Calculations on the W(OH) + Cl channel of gas-phase WCl(OH) dissociation with ωB97M-V//ωB97X-D3(BJ) (remark: not checked against measurements; a ground state's spin is unsure) yield a bond dissociation energy D_0 of 4.92 eV.
With a collision-limit estimate on CCSD(T)//PBE0-D3(BJ), we obtain for the gas-phase reaction MoCpEt(CO)3 → MoCp(CO)3 + Et (remark: not checked against measurements) a log10(k∞,max/s⁻¹) at 200 °C of 0.0, a log10(k∞,max/s⁻¹) at 300 °C of 3.5 and a log10(k∞,max/s⁻¹) at 400 °C of 6.0.
Calculations on the reaction [C4H9S]* + SiH3(NiPr2) → NiPr2* + [C4H9S]SiH3 (SiH3(NiPr2) = (diisopropylamino)silane) at a full inhibitor layer of butanethiol (bound by BuSH → C4H9S* + ½ H2; 5.9 per nm²) on clean (110) facet of Mo (1.54 nm² supercell) with r²SCAN+rVV10 (remark: not checked against measurements; from a constrained structure, not a true saddle) yield a saddle-point energy relative to the isolated reactants of 7.01 eV and an activation energy E$_{a}$ referenced to the adsorbed state of 7.42 eV.
Calculations on randomly placed Mo atoms on Si sites in Mo3Si (Pm-3n) (6.2 per 100 lattice sites, or 25% of the Si sites) with r²SCAN on PBEsol geometries yield a Fermi-level DOS per atom of 0.56 states/(eV atom).